Computed values

Zr2PdSi2 (Immm) by GGA-PBEsol → electronic density of states near the Fermi level (within about 0.4 eV) 0.599 states/eV per atom
Sr-Pd-In compound SrPd<sub>4</sub>In (F-43m), neutral Pd-on-In antisite, 24-site supercell by BEEF-vdW → electronic density of states near the Fermi level (within about 0.4 eV) 0.595 states/eV per atom
indium selenide In<sub>3</sub>Se<sub>2</sub> (R-3m) by GGA-PBEsol → electronic density of states near the Fermi level (within about 0.4 eV) 0.300 states/eV per atom
Ti-Ru-Pd compound Ti<sub>3</sub>RuPd<sub>4</sub> (P4/mmm) by r²SCAN+SOC → electronic density of states near the Fermi level (within about 0.4 eV) 0.505 states/eV per atom
Ag-Al compound Ag<sub>5</sub>Al<sub>2</sub> (P-1) by DFT-LDA → electronic density of states near the Fermi level (within about 0.4 eV) 0.281 states/eV per atom
Nb-Fe-Co compound Nb<sub>2</sub>Fe<sub>3</sub>Co (R-3m) by HSE → electronic density of states near the Fermi level (within about 0.4 eV) 0.640 states/eV per atom, spin polarization ratio near the Fermi energy 55.02 %, maximum local spin moment 3.189 Bohr magnetons
hafnium zirconium nitride HfZr<sub>2</sub>N (R-3m), substitutional F impurity at the N site, site fraction 1/7 by vdW-DF-cx → electronic density of states near the Fermi level (within about 0.4 eV) 0.978 states/eV per atom
V-Mn-Ga compound VMnGa (I4mm) by mBEEF → electronic density of states near the Fermi level (within about 0.4 eV) 0.757 states/eV per atom